First-principles data

[r2SCAN+U] MnAmO3 [Pnma, #62]: mean Bader charge (Mn) = 1.79 e, mean Bader charge (Am) = 2.10 e, mean Bader charge (O) = -1.30 e
[r2SCAN+rVV10] C44H30N4 [P-1]: mean Bader charge (C) = 0.06 e, mean Bader charge (H) = 0.09 e, mean Bader charge (N) = -1.28 e
[r2SCAN+rVV10] TlCmTe2 [R-3m, #166]: mean Bader charge (Tl) = 0.49 e, mean Bader charge (Cm) = 1.63 e, mean Bader charge (Te) = -1.06 e
[DFT-r2SCAN] KNb5O13 [Pbcm, #57]: mean Bader charge (K) = 0.90 e, mean Bader charge (Nb) = 2.89 e, mean Bader charge (O) = -1.18 e
[DFT-r2SCAN] Mo2Fe3Si [P6_3/mmc, #194]: mean Bader charge (Mo) = 0.41 e, mean Bader charge (Fe) = -0.12 e, mean Bader charge (Si) = -0.47 e
[DFT-r2SCAN] Tm2H4S [R-3m, #166]: mean Bader charge (Tm) = 1.92 e, mean Bader charge (H) = -0.63 e, mean Bader charge (S) = -1.32 e
[r2SCAN+rVV10] CsK2LiCl4 [Cmcm, #63]: mean Bader charge (Cs) = 0.87 e, mean Bader charge (K) = 0.84 e, mean Bader charge (Li) = 0.90 e, mean Bader charge (Cl) = -0.86 e
[DFT-r2SCAN] ThMgZn4 [P6/mmm]: mean Bader charge (Th) = 1.58 e, mean Bader charge (Mg) = 1.56 e, mean Bader charge (Zn) = -0.79 e